r²SCAN + T-matrix and Boltzmann transport gives Mg replacing C (MgC) in zinc-blende carborundum (uncharged defect, magnesium relaxed away from the ideal site, effectively an interstitial with an adjacent vacancy) (remark: this method missed its lab check; may not be converged in the phonon mesh; rough, as it's largely extrapolated to long waves) a lattice thermal conductivity at 300 K (1e21 defects/cm³) of 75.2 W/(m K).